[PBEsol on HSE06 geometries] wurtzite AlN [P63mc], O on N's site next to Ti on Al's site, charge -1, spin 3/2, about C1 symmetry, nucleus: Al with 4 N at 1.81 to 1.90 Å, 3.2 Å from the atom with the most spin: aluminum-27 nuclear quadrupole coupling eQV_zz/h = -4.69 MHz, local spin population from Voronoi analysis = 0.016 electrons